DFT results

Q: What does DFT (PBEsol) give for rs-ZnO with 16.7 cation% Li and 16.7 cation% In (fully relaxed, single Zn32Li8In8O48 SQS) (remark: the same calculation in r2SCAN+rVV10 missed its lab check)?
A: The E − Ewz is 55.7 meV per formula unit.

Q: What does r2SCAN meta-GGA give for nonpolar layered hexagonal AlN with its layers held flat and zinc substituting for 4.17% of the cations and oxygen for 4.17% of the anions (fully relaxed, single Al46Zn2N46O2 SQS) (remark: not checked against measurements)?
A: The E − Ewz is 230.7 meV per formula unit.

Task: estimate the DFT-LDA result for rocksalt Al0.67Sc0.33N co-doped with 8.33% Ti on the cation sublattice and 8.33% C on the anion sublattice (fully relaxed, single Al28Sc16Ti4C4N44 SQS) (remark: the same calculation in r2SCAN+rVV10 missed its lab check; sensitive to the k-mesh or electronic state).
Answer: E − Ewz -33.4 meV per formula unit

Task: estimate the HSE06 on r²SCAN+rVV10 geometries result for layered hexagonal (held flat) Al0.75Sc0.25N with Mg on 4.17% of the cation sites and Zr on 4.17% of the cation sites (stress-free, one quasi-random Al32Sc12Zr2Mg2N48 cell) (remark: not checked against measurements).
Answer: E − Ewz 80.0 meV per formula unit

Task: estimate the HSE06 on r²SCAN+rVV10 geometries result for B3-type GaN with cation-site occupancies of 37.5% Zn and 12.5% Mo (fully relaxed, single Ga24Zn18Mo6N48 SQS) (remark: not checked against measurements; a structure wasn't relaxed in its final electronic state; a structure has almost no gap, so the k-mesh may be too coarse; sensitive to the k-mesh or electronic state).
Answer: E − Ewz -50.0 meV per formula unit

Task: estimate the DFT (PBEsol) result for rs-GaN with 4.17 cation% Sr and 4.17 cation% Zr (fully relaxed, single Ga44Sr2Zr2N48 SQS) (remark: the same calculation in r2SCAN+rVV10 missed its lab check).
Answer: E − Ewz 722.0 meV per formula unit

Q: What does DFT-LDA give for layered hexagonal (held flat) AlN with Y on 25% of the cation sites, with the dopants confined to every second basal plane (stress-free, Al36Y12N48 cell) (remark: not checked against measurements)?
A: The E − Ewz is 163.6 meV per formula unit.

Q: What does DFT (PBEsol) give for rocksalt AlN co-doped with 2.08% Ti on the cation sublattice and 2.08% C on the anion sublattice (fully relaxed, single Al47TiCN47 SQS) (remark: the same calculation in r2SCAN+rVV10 missed its lab check)?
A: The E − Ewz is 198.9 meV per formula unit.